* Ce₂Ni₃BeSi₄ (space group P-4m2, #115): r2SCAN volume-normalized absorption cross section of a small nanosphere in water (400–700 nm) 15 μm²/μm³, volume-normalized absorption cross section of a small nanosphere in water (700–1350 nm) 4.8 μm²/μm³
* TiFeGa₂ (space group P4/mmm, #123): r2SCAN volume-normalized absorption cross section of a small nanosphere in water (400–700 nm) 15 μm²/μm³, volume-normalized absorption cross section of a small nanosphere in water (700–1350 nm) 5.0 μm²/μm³
* Ba6In2NF (space group Fm-3m): r²SCAN+rVV10 volume-normalized absorption cross section of a small nanosphere in water (400–700 nm) 25 μm²/μm³, volume-normalized absorption cross section of a small nanosphere in water (700–1350 nm) 10 μm²/μm³
* Zr₂Ni₃Si₅ (space group Ibam, #72): r2SCAN volume-normalized absorption cross section of a small nanosphere in water (400–700 nm) 12 μm²/μm³, volume-normalized absorption cross section of a small nanosphere in water (700–1350 nm) 4.8 μm²/μm³
* Ca₂Cu₇Al₃ (space group P2/m, #10): r2SCAN volume-normalized absorption cross section of a small nanosphere in water (400–700 nm) 30 μm²/μm³, volume-normalized absorption cross section of a small nanosphere in water (700–1350 nm) 2.7 μm²/μm³
* SrLaRh₅As₂ (space group P4/mmm, #123): r2SCAN volume-normalized absorption cross section of a small nanosphere in water (400–700 nm) 21 μm²/μm³, volume-normalized absorption cross section of a small nanosphere in water (700–1350 nm) 4.4 μm²/μm³
* Ca₂AgGa₄Al₃ (space group P-4m2, #115): r2SCAN volume-normalized absorption cross section of a small nanosphere in water (400–700 nm) 11 μm²/μm³, volume-normalized absorption cross section of a small nanosphere in water (700–1350 nm) 4.7 μm²/μm³
* TiCo4Ga3 (space group I4/mmm): r2SCAN volume-normalized absorption cross section of a small nanosphere in water (400–700 nm) 10 μm²/μm³, volume-normalized absorption cross section of a small nanosphere in water (700–1350 nm) 5.3 μm²/μm³
* Zr₈Ga₂C₃N₃ (space group P-3m1, #164): r2SCAN volume-normalized absorption cross section of a small nanosphere in water (400–700 nm) 19 μm²/μm³, volume-normalized absorption cross section of a small nanosphere in water (700–1350 nm) 5.2 μm²/μm³
* DyMnGe (space group Pnma, #62): r2SCAN volume-normalized absorption cross section of a small nanosphere in water (400–700 nm) 15 μm²/μm³, volume-normalized absorption cross section of a small nanosphere in water (700–1350 nm) 5.4 μm²/μm³
* Sr₂MgAu₄Al₃ (space group P-4m2, #115): r2SCAN volume-normalized absorption cross section of a small nanosphere in water (400–700 nm) 24 μm²/μm³, volume-normalized absorption cross section of a small nanosphere in water (700–1350 nm) 4.0 μm²/μm³
* Mg₄AgZn (space group I422, #97): r2SCAN volume-normalized absorption cross section of a small nanosphere in water (400–700 nm) 8.9 μm²/μm³, volume-normalized absorption cross section of a small nanosphere in water (700–1350 nm) 1.4 μm²/μm³
* Hf₂RuZn (space group P4/mmm, #123): r2SCAN volume-normalized absorption cross section of a small nanosphere in water (400–700 nm) 12 μm²/μm³, volume-normalized absorption cross section of a small nanosphere in water (700–1350 nm) 3.5 μm²/μm³
* YRuAl₅ (space group P4/mmm, #123): r2SCAN volume-normalized absorption cross section of a small nanosphere in water (400–700 nm) 17 μm²/μm³, volume-normalized absorption cross section of a small nanosphere in water (700–1350 nm) 6.5 μm²/μm³
* Nb₃InSn (space group P2₁/m, #11): r2SCAN volume-normalized absorption cross section of a small nanosphere in water (400–700 nm) 11 μm²/μm³, volume-normalized absorption cross section of a small nanosphere in water (700–1350 nm) 4.6 μm²/μm³
* RbAu₂In₂ (space group C2/m, #12): r2SCAN volume-normalized absorption cross section of a small nanosphere in water (400–700 nm) 27 μm²/μm³, volume-normalized absorption cross section of a small nanosphere in water (700–1350 nm) 5.6 μm²/μm³